Computed values

r2SCAN ΔSCF gives an O atom (neighbours Ga at 1.84 Å (which has 3 O), Ga at 1.89 Å (4 O), In at 2.14 Å (2 O); 3.08 Å from the defect) at an O vacancy holding one H (charge -1; as H on metal; the missing O was bonded to 1 Ga and 2 Zn; nearest metals Ga at 1.9 Å, Zn at 2.0 Å, Zn at 2.5 Å, Zn at 3.5 Å and Zn at 3.6 Å) in amorphous In-Ga-Zn oxide (In:Ga:Zn = 1:1:4) (remark: not checked against measurements; a learned potential made the glass; metals trap two of the electrons, and in HSE06 such forms are almost never as stable as charge +1; includes a lasting rearrangement of the glass; without the cell's charged background, about 0.2 eV higher per unit of positive charge) a core-electron binding energy shift ΔCEBE of O 1s from the O mean in the defect-free film of 0.37 eV. HSE06 ΔSCF on r2SCAN geometries gives an O atom (neighbours Ga at 1.84 Å (which has 4 O), In at 2.11 Å (5 O), In at 2.16 Å (5 O)) in amorphous In-Ga-Zn oxide (In:Ga:Zn = 2:2:1) (defect-free, quenched sample 4) (remark: not checked against measurements; a learned potential made the glass) a core-electron binding energy shift ΔCEBE of O 1s from the O mean in the defect-free film of -0.12 eV. PBEsol ΔSCF on HSE06 geometries gives an O atom (bonded to 2 Si at 1.61 Å with an angle of 152°; 2.2 Å from the defect's centre; 2.2 Å into the amorphous SiO2 from the interface) at an O vacancy (charge 0; 0.2 Å into the amorphous SiO2 from the interface) in a stack of SiO<sub>2</sub> on (110) silicon (remark: atoms' shifts narrowly missed their lab check; one small model of the interface) an O 1s binding energy shift with respect to the same atom without the defect of -0.12 eV, a contribution of initial-state effects to the oxygen 1s XPS shift compared with the same atom without the defect of 0.24 eV and a final-state contribution to the O 1s core-level shift relative to the same atom without the defect of -0.36 eV. HSE06 ΔSCF on r2SCAN geometries gives an O atom (neighbours Zn at 1.95 Å (which has 4 O), Ga at 1.96 Å (4 O), In at 2.11 Å (5 O), In at 2.26 Å (6 O); 2.46 Å from the defect) at interstitial H (charge -1; as H on metal; nearest metals Ga at 1.6 Å, Ga at 1.8 Å, Ga at 2.6 Å, Zn at 2.7 Å and Zn at 3.4 Å) in InGaZnO<sub>4</sub> (amorphous, low density, 5.24 g/cm³) (remark: not checked against measurements; a learned potential made the glass; usually not the lowest form at this charge; without the cell's charged background, about 0.2 eV higher per unit of positive charge) a core-electron binding energy shift ΔCEBE of O 1s from the O mean in the defect-free film of -0.36 eV.